Calculated properties

Compound, Space group, Functional, Shear modulus G [GPa], Young's modulus (Y) [GPa], expt.
Bi, "I4/mcm, tetragonal", DFT-PBEsol, 14, 40, "Bi (R-3m): shear modulus = 12 GPa (cast); Bi (rhombohedral, R-3m): Young's modulus = 31.9 GPa"
Na2FeOsO6, P21/c, r2SCAN+U, 77, 193, -
Nb3Fe3H, Fd-3m, DFT (r2SCAN), 62, 166, -
Co₂K₂O₃, "C2/m, monoclinic", DFT (r2SCAN), 13, 36, -
Nb4V12BeB9, P4/mcc, DFT (r2SCAN), 167, 405, -
HgNaAs, "P6₃mc, hexagonal", r2SCAN+rVV10, 25, 63, -
Fe₇Ba₅KO₁₆, "I4̄, tetragonal", r2SCAN+U, 28, 74, -
Mg₂MnGa₂V₃O₁₉P₄HF, "Pm, monoclinic", r2SCAN+U, 41, 109, -
TiNi₂O₄, "Cmmm, orthorhombic", r2SCAN+U, 78, 199, -
Mo₃MgO₆, "Pc, monoclinic", r2SCAN+U, 66, 177, -
Fe₃O₄, "C2/m, monoclinic", r2SCAN+U, 66, 177, "Fe3O4 (magnetite, Fd-3m): Young's modulus = 219 GPa (mineral average); Fe3O4 (magnetite, inverse spinel, Fd-3m): shear modulus = 60.3 GPa (single crystal, Voigt-Reuss-Hill average from single-crystal constants, GHz ultrasonic interferometry)"
Co2HfGe, P63/mmc, DFT (r2SCAN), 94, 235, -
Sc3PdH4, P4/mmm, DFT (r2SCAN), 54, 139, -
Mo2TcNi3Si3, Pnma, DFT (r2SCAN), 95.5, 254, -
TaN, P-6, DFT (r2SCAN), 226, 556, TaN (hcp): Young's modulus = 575.6 GPa
Fe₂NiO₄, "Ima2, orthorhombic", r2SCAN+U, 74, 196, "Fe2NiO4 (Fd-3m): shear modulus = 73.4 GPa (polycrystal, 298 K), Young's modulus = 180 GPa"
MgMn2C, P63/mmc, DFT (r2SCAN), 73, 177, -
AlFeRh₂, "P4/mmm, tetragonal", DFT (r2SCAN), 98, 255, -
IrTiBaO₆, "P312, trigonal", DFT (r2SCAN), 37, 99, -
ordered Hf₀.₇₅Ti₀.₂₅C, "Pm3̄m, cubic", DFT (r2SCAN), 191, 456, -
Os₃PaB, "Pm3̄m, cubic", DFT (r2SCAN), 145, 373, -
ZrWO4, C2/m, DFT (r2SCAN), 89, 227, -
FeNb₂, "P3̄m1, trigonal", DFT (r2SCAN), 40, 110, -
Mo₂VS₄, "C2/m, monoclinic", DFT (r2SCAN), 70, 170, -
TcLiO₄, "P1̄, triclinic", DFT (r2SCAN), 17, 42, -
NiSbP, "Cc, monoclinic", DFT (r2SCAN), 49, 122, -
Cs2Ca5ClF11, Cmmm, DFT (r2SCAN), 22, 59, -
ZrScMgN₃, "Imm2, orthorhombic", DFT (r2SCAN), 151, 363, -
CrScF₆, "Fm3̄m, cubic", r2SCAN+U, 51, 132, -
V₃TiC₄, "R3̄m, rhombohedral", DFT (r2SCAN), 222, 536, -
Ga₂Te₅, "I4/m, tetragonal", r2SCAN+rVV10, 21, 49, -
In₂FeCuO₅, "P6̄m2, hexagonal", r2SCAN+U+rVV10, 46, 126, -